Computed values

| Formula | System | Functional | Remark | ¹⁷O quadrupole coupling C_Q (eQV_zz/h) [MHz] |
|---|---|---|---|---|
| amorphous InGaZnO4 | O atom (bonded to 1 Ga and 3 Zn; 3.02 Å from the defect) at interstitial H (charge -1; as H on metal; nearest metals Zn at 1.6 Å, Ga at 1.8 Å, Ga at 2.7 Å, In at 3.1 Å and Ga at 3.3 Å) | HSE06 on r²SCAN geometries | such values missed their lab check; a learned potential made the glass; usually not the lowest form at this charge | -2.28 |